DFT results

HSE06 on r2SCAN geometries run on amorphous phase of In-Ga-Zn-O with 10:1:1 cation stoichiometry, O atom (bonded to 4 In; 3.34 Å from the defect) at an O vacancy (charge 0; the missing O was bonded to 2 In and 1 Ga; nearest metals Ga at 1.5 Å, In at 1.6 Å, In at 2.3 Å, In at 3.2 Å and In at 3.5 Å) (remark: such values missed their lab check; a learned potential made the glass) finished: ¹⁷O C_Q = 0.76 MHz
LAK on r2SCAN geometries run on amorphous phase of In-Ga-Zn-O with 2:1:2 cation stoichiometry, O atom (bonded to 3 In; 2.63 Å from the defect) at interstitial H (charge -1; as H on metal; nearest metals Zn at 1.6 Å, In at 2.1 Å, In at 2.6 Å, In at 3.0 Å and In at 3.4 Å) (remark: such values missed their lab check; a learned potential made the glass; usually not the lowest form at this charge) finished: ¹⁷O C_Q = 4.59 MHz
r2SCAN ΔSCF on r2SCAN+rVV10 geometries run on α-cristobalite SiO2(101) with 2.4 OSiMe3 and 2.4 OH per nm², surface O atom (bonded to H and Si, and to Si of the adsorbate; 3.3 Å below the adsorbate-free surface's top heavy atom) beside intact adsorbed SiH2, coverage 0.61 per nm² (remark: its lab check passed, but had no case like this; one of several forms of this termination; at best metastable, as a reacted form is lower) finished: binding energy Eb of the oxygen 1s level with respect to the vacuum level of the surface without adsorbates (calibrated to one measured line) = 539.24 eV, O 1s chemical shift referenced to the substrate's own O 1s line = 1.97 eV, initial-state contribution to the O 1s core-level shift relative to the substrate peak = 1.88 eV, O 1s final-state shift vs. the substrate line = 0.09 eV
PBEsol at r2SCAN's lattice run on rhombohedral perovskite lanthanum aluminate, hafnium–hydrogen complex (Hf_Al–Hᵢ), C1 geometry, q = +1 (remark: may depend on the cell's size and k-points) finished: bond length r(H–O) in the defect centre = 1.608 Å
hybrid DFT (HSE06) run on sapphire (alumina), germanium–oxygen complex (Ge_Al–Oᵢ), energetically preferred configuration in each charge state (remark: not checked against measurements) finished: change in charged-state formation energy at EF = VBM, q = -1, hydrostatic ΔV/V = -1.5% = 251 meV, change in charged-state formation energy at EF = VBM, q = -1, hydrostatic ΔV/V = +1.5% = -245 meV, E_form(ε_biax = -2%) − E_form(ε_biax = 0), (001) plane, q = -1, EF = EV = 547 meV, E_form(ε_biax = +2%) − E_form(ε_biax = 0), (001) plane, q = -1, EF = EV = -818 meV, strain-induced shift in formation energy for the lowest-energy defect orientation, uniaxial stress along [100], -1% strain, q = -1, EF = E_VBM = 79 meV, strain-induced shift in formation energy for the lowest-energy defect orientation, uniaxial stress along [100], +1% strain, q = -1, EF = E_VBM = -159 meV
HSE06 on r2SCAN geometries run on a-In-Ga-O (cation ratio In:Ga = 2:1), O atom (bonded to 2 In and 1 Ga; 3.80 Å from the defect) at interstitial H (charge -1; as H on metal; nearest metals In at 1.8 Å, In at 2.0 Å, Ga at 2.7 Å, In at 3.5 Å and In at 3.6 Å) (remark: such values missed their lab check; a learned potential made the glass; usually not the lowest form at this charge; includes a lasting rearrangement of the glass) finished: ¹⁷O C_Q = 5.47 MHz
PBEsol on HSE06 geometries run on monoclinic hafnium oxide (P2₁/c), carbon–strontium complex (C_O–Sr_Hf), charge -1, spin 1/2, on the O site with 3 Hf at a mean 2.08 Å, about C1 symmetry, nucleus: C with 1 O at 1.47 Å and 2 Hf at 2.15 to 2.25 Å, part of the defect and with the most spin finished: ¹³C isotropic hyperfine parameter a_iso = 58.3 MHz, axial component b of the carbon-13 hyperfine tensor (A∥ = a + 2b) = 58.0 MHz, Voronoi spin population of the atom = 0.657 electrons
rev-vdW-DF2 run on SiHN(CH₃)₂_ad → N(CH₃)₂_ad + SiH_ad on NiSi(010) (Ni/Si-term., b < a < c) finished: transition-state N–Si bond length for the bond being broken = 2.67 Å, abs(ν_imag) at the TS, rigid slab = 124 cm-1, Bader charge on the adsorbate in the transition state (net) = -0.42 e, zero-point vibrational energy correction to the forward reaction barrier = -0.05 eV
r2SCAN+rVV10 run on 1T-PtSe₂ (monolayer, free-standing), defect: Si adatom finished: stable charge state at midgap Fermi level = 0.00 e
rev-vdW-DF2 run on bare molybdenum (110) substrate, band of the C-C stretch of CH bonded to two C and Co (the lower in wavenumber of 2 such; one mode per cell) at the reacting site after the step CoCp(CO)2 → Co(C5H5)(CO)* + CO*, cell area 1.1 nm² (remark: such values missed their lab check in r2SCAN+rVV10; the product may have lower forms) finished: harmonic wavenumber = 1100 cm-1
DD-PBE0 on HSE06 geometries run on gallium nitride, interstitial ruthenium (Ruᵢ), charge +1, spin 1/2, about Cs symmetry, nucleus: Ru with 6 N at 2.21 to 2.50 Å and 6 Ga at 2.28 to 2.69 Å, part of the defect and with the most spin (remark: transition-metal guests' couplings missed their lab check; this charge is never the stable one; the orbital term is left out, and may be large) finished: isotropic hyperfine coupling constant a_iso for ruthenium-101 = 36.9 MHz, ¹⁰¹Ru uniaxial hyperfine parameter (A∥ − A_iso)/2 = -30.4 MHz
TASK on r2SCAN geometries run on InSb (F-43m) with Te on 1.56% of the Sb sites (2.3×10²⁰ cm⁻³), periodic array of neutral dopants, at the undoped r2SCAN+rVV10 lattice, no spin-orbit coupling (remark: not checked against measurements) finished: host-core-aligned shift of the valence band maximum (VBM) with doping = -0.031 eV, fraction of spectral weight preserved at the valence band edge = 99 %, Te-projected weight of the valence-band edge = 0.6 %, conduction-band shift ΔEc relative to the undoped crystal, aligned at the host cores = -0.039 eV, unfolded weight at the conduction band edge Ec = 99 %, Te character at the bottom of the conduction band = 0.7 %
PBEsol on HSE06 geometries run on germanium, nitrogen–vacancy complex (N_Ge–V_Ge), at the measured lattice, charge 0, spin 1/2, about Cs symmetry, nucleus: N with 3 Ge at 1.94 to 1.95 Å, part of the defect, 4.35 Å from the atom with the most spin (remark: probably depends on the cell's size; sensitive to the k-mesh) finished: ¹⁴N isotropic hyperfine coupling constant = 0.88 MHz, ¹⁴N anisotropic hyperfine constant b (A∥ = a + 2b) = 0.15 MHz, ¹⁴N quadrupole coupling constant e²qQ/h = -3.94 MHz, Voronoi spin population of the atom = 0.004 electrons
LAK on r2SCAN geometries run on amorphous Ga-Zn oxide (Ga:Zn = 2:1), O atom (bonded to 1 Ga and 3 Zn; 2.68 Å from the defect) at an O vacancy holding one H (charge -1; as H on metal; the missing O was bonded to 2 Ga and 2 Zn; nearest metals Ga at 1.8 Å, Zn at 2.1 Å, Zn at 2.1 Å, Ga at 2.4 Å and Ga at 3.3 Å) (remark: such values missed their lab check; a learned potential made the glass; metals trap two of the electrons; includes a lasting rearrangement of the glass) finished: ¹⁷O C_Q = 3.63 MHz
RPBE//rev-vdW-DF2 run on reaction HF* + O* → OH* + F* on Al/Cu-terminated η2-CuAl(001) (axes b < c < a) finished: transition-state energy relative to the separately adsorbed reactants = 0.09 eV
r2SCAN+rVV10 on r2SCAN geometries run on trigonal Pd₂Al₃ (P-3m1), cleavage fracture on (11-20) planes, D5_13-type, Pd/Al termination on both fracture surfaces, cut across a 2.11 Å interplanar gap (remark: not checked against measurements) finished: relaxed cleavage energy (sum over both faces, 1×1 cell) = 3.43 J/m2, unrelaxed cleavage energy (total for both faces) = 3.52 J/m2, ideal cleavage strength (rigid separation, estimated at the opening where the r2SCAN stress peaks) = 21.5 GPa
ωB97M-V//r2SCAN+rVV10 run on (-111) HfF₄ surface, reaction Hf(hfac)2* + F* + Hhfac(g) → Hf(hfac)3* + HF(g) at a top Hf atom (originally bonded to 6 F), 1.78 nm² surface cell (remark: not checked against measurements; a state may be metastable) finished: energy change on ligand uptake = 0.25 eV
DFT (r2SCAN) run on Cu (Fm-3m), ordered alloy with As on 1 of 16 Cu sites, neutral Cu15As cell of symmetry Im-3m, in tension along [110], other stresses relaxed (remark: not checked against measurements; earlier instabilities weren't tested) finished: theoretical tensile strength, taken at the first true-stress peak = 4.79 GPa, critical engineering strain εc at peak tensile stress = 7.5 %, change in ideal tensile strength relative to the pure host = -11.9 %
DFT (r2SCAN) run on cubic MgZn₇Se₈ (F-43m), lead dopant on a magnesium site (Pb_Mg), atomically ordered alloy finished: shortest Pb–Se bond length, q = +1 = 2.74 Å, off-center distance of the Pb dopant, charge state +1 = 0.03 Å, shortest Pb–Se bond length, q = 0 = 2.85 Å, off-center distance of the Pb dopant, charge state 0 = 0.23 Å
rev-vdW-DF2 on r2SCAN+rVV10 geometries run on one Ga atom on a perfect, vacancy-free 1H-WSe₂ ML sheet (freestanding) (remark: the same calculation in r2SCAN+rVV10 missed its lab check) finished: binding energy at the most stable site, relative to the free atom (positive = bound) = 0.96 eV
RPBE//rev-vdW-DF2 run on NbSi₂(10-12) surface reaction NbF₅* → NbF₄* + F* (Si-terminated slab, 13.7 at./nm² of preadsorbed Si), surface cell area 1.53 nm² (remark: a ligand has nearly left the adsorbed molecule; the layer has a lower arrangement that the search missed; the top lies below the separated reactants or products) finished: activation barrier relative to the adsorbed reactant = -0.04 eV
PBEsol + transition-state theory with r2SCAN vibrations run on atomic silicon adsorbed on the Si-terminated (112) surface of WSi₂ in the C11b structure, as-cleaved surface cell kept, top atoms shifted to the lowest minimum found (remark: the same calculation in r2SCAN missed its lab check on pure metals' adatoms; this form of the face wouldn't be stable in equilibrium) finished: log10 of the surface-defect hopping diffusivity in cm²/s at 300 °C, parallel to [11-1] = -10.1
LAK on r2SCAN geometries run on BP (space group F-43m) doped with 6.7×10²⁰ cm⁻³ C occupying 1.56% of the B sublattice, neutral dopants in a periodic supercell, undoped r2SCAN lattice parameters, without SOC (remark: not checked against measurements) finished: Fermi level relative to the conduction band minimum of the undoped host at the same electron concentration with a jellium background = 0.188 eV
DD-PBE0 on HSE06 geometries run on gallium arsenide, boron–oxygen complex (B_Ga–O_As), charge 0, spin 1/2, about C3v symmetry, nucleus: Ga with 4 As at 2.45 to 2.47 Å, 3.61 Å from the atom with the most spin, mean of 3 alike (remark: this charge is never the stable one) finished: Voronoi spin population of the atom = 0.038 electrons
LAK on r2SCAN geometries run on amorphous phase of In-Ga-Zn-O with 3:2:1 cation stoichiometry, O atom (bonded to 4 In at 2.13 to 2.35 Å), no defects, quench #4 (remark: such values missed their lab check; a learned potential made the glass) finished: ¹⁷O C_Q = -1.55 MHz
TASK run on interstitial oxygen near the interface between amorphous Al₂O₃ and the underlying amorphous In₃GaZn₂O₈, in a-Al₂O₃ 2.9 Å from interface 2, nearest neighbours 2 Al + 1 In when q = +2, 2 Al + 1 Zn when q = -2 (remark: one site in one model; the defect moves or rebonds away from this site; its depth differs with its charge; the same calculation in HSE06 missed its lab check) finished: effective correlation energy U_eff at charge state 0 = 0.96 eV
rev-vdW-DF2 run on the reaction Ni(dmap)2* → Ni(dmap)* + dmap* on Al-terminated Ni2Al3(10-11), dmap: 1-dimethylamino-2-propoxide finished: transition-state Ni–O bond length for the bond being broken = 2.79 Å, abs(ν_imag) at the TS, rigid slab = 98 cm-1, zero-point vibrational energy correction to the forward reaction barrier = -0.04 eV
LAK on r2SCAN geometries run on amorphous phase of In-Ga-Zn-O with 1:1:4 cation stoichiometry, O atom (neighbours Ga at 1.84 Å (which has 4 O), Zn at 1.95 Å (4 O), Zn at 1.98 Å (5 O), Zn at 2.29 Å (4 O); 3.01 Å from the defect) at interstitial H (charge -1; as H on metal; nearest metals Zn at 1.6 Å, Zn at 1.7 Å, In at 2.9 Å, In at 2.9 Å and Zn at 3.0 Å) (remark: such values missed their lab check; a learned potential made the glass; usually not the lowest form at this charge) finished: ¹⁷O C_Q = -2.83 MHz, electric field gradient asymmetry parameter = 0.55
DFT (r2SCAN) run on BP (F-43m) with Si on 1.56% of the B sites (6.7×10²⁰ cm⁻³), periodic array of neutral dopants, at the undoped r2SCAN lattice, no spin-orbit coupling (remark: not checked against measurements) finished: electron Fermi energy referenced to the conduction band edge = 0.190 eV
HSE06 on r2SCAN geometries run on amorphous phase of In-Ga-Zn-O with 1:2:1 cation stoichiometry, O atom (bonded to 2 Ga and 1 Zn; 1.91 Å from the defect) at interstitial H (charge -1; as a hydroxyl; nearest metals Zn at 2.3 Å, Zn at 2.4 Å, Ga at 2.6 Å, Zn at 2.8 Å and Ga at 3.1 Å) (remark: such values missed their lab check; a learned potential made the glass; metals trap two of the electrons, and in HSE06 such forms are almost never as stable as charge +1) finished: ¹⁷O C_Q = -4.14 MHz
optB88-vdW//rev-vdW-DF2 run on the reaction NH3* + I* → NH2* + HI* on Al-terminated D023-ZrAl3(110) (remark: not checked against measurements) finished: reaction energy with each species adsorbed separately = 0.98 eV
PBE0-D3(BJ)/SMD//B3LYP-D4 run on the aqueous cleavage of the Ge-H bond of Ge(SiH3)3-H (a cluster model of SiGe) by HF with H3O⁺, 3 further explicit waters, etchant at 1 mol/L, its parts already together, direct path with no adduct (remark: this method missed its lab check; the change with temperature is unreliable; ωB97M-V's barriers for Ge and SiGe are far above those from measured etch rates) finished: log10(k_Eyring/s⁻¹) per bond at 80 °C with 1 mol/L pre-associated etchant = -9.5